Simulation summary

formula & system & functional & remark & result \\
\hline
bare TiN(100) & tris(acetylacetonato)iridium adsorbed, 1.78 nm² cell & transition-state theory on r2SCAN+rVV10 & not checked against measurements; the adsorbed molecule has a nearly broken bond & activation energy for molecular desorption from the Arrhenius equation at 250 °C 3.89 eV; log10 of the desorption prefactor of the molecularly adsorbed species in s⁻¹ at 250 °C 21.9; log10 of the rate coefficient for molecular desorption in s⁻¹ at 150 °C -24.4; log10 of the rate coefficient for molecular desorption in s⁻¹ at 250 °C -15.5; log10 of the rate coefficient for molecular desorption in s⁻¹ at 350 °C -9.5; log10 of the rate coefficient for molecular desorption in s⁻¹ at 450 °C -5.2 \\
non-crystalline HfO2 with 6.7 surface OH groups per square nanometer & reaction O-[C5H10F3Si]* + Hf(NMe2)4 → O-Hf(NMe2)3* + [C5H10F3Si]NMe2 (Hf(NMe2)4 = tetrakis(dimethylamido)hafnium) at a full inhibitor layer of (dimethylamino)dimethyl(3,3,3-trifluoropropyl)silane (bound by SiMe2(C2H4CF3)(NMe2) + H* → SiC5H10F3* + C2H7N; 1.7 per nm²), less one molecule per cell,, supercell area 1.19 nm², p_gas = 10 Pa & transition-state theory on optB88-vdW//r2SCAN+rVV10 & not checked against measurements; an unconfirmed saddle; one patch of a glass that a learned potential made; the separated products may be too high; with estimated vibrations & base-10 logarithm of the per-site net rate in s⁻¹ at 150 °C, assuming no competing reactions -10.0; base-10 logarithm of the per-site net rate in s⁻¹ at 250 °C, assuming no competing reactions -7.6; base-10 logarithm of the per-site net rate in s⁻¹ at 350 °C, assuming no competing reactions -7.6 \\
amorphous SiO2 with 4.1 OH per nm², carrying the product of O-H* + CoCp(CO)2 → O-Co(CO)2* + CpH & reaction Co(CO)2* + H2 → Co(CO)(H2)* + CO, 1.45 nm² cell, gas at 10 Pa & transition-state theory on rev-vdW-DF2//r2SCAN+rVV10 & not checked against measurements; a lower path may exist; no saddle was found; one patch of a glass that a learned potential made; the precursor's own reaction is doubtful; the slab has a lower form & base-10 logarithm of the per-site net rate in s⁻¹ at 150 °C, assuming no competing reactions -11.6; base-10 logarithm of the per-site net rate in s⁻¹ at 250 °C, assuming no competing reactions -8.4; base-10 logarithm of the per-site net rate in s⁻¹ at 350 °C, assuming no competing reactions -6.3; base-10 logarithm of the per-site net rate in s⁻¹ at 450 °C, assuming no competing reactions -4.8 \\
0.50 ML O/W(110) in the (2×1) phase (3-fold hollow sites) & reaction Hf(NMe2)4 → C8H23HfN4* + H* (by C-H scission, on the surface's metal atoms; Hf(NMe2)4 = tetrakis(dimethylamido)hafnium) at a full inhibitor layer of aniline (bound by aniline → C6H6N* + ½ H2; 3.5 per nm²), 1.70 nm² supercell & r2SCAN+rVV10 & not checked against measurements; a product has no bond to the surface, and might desorb & energy of the adsorbed products relative to the separated reactants -0.07 eV \\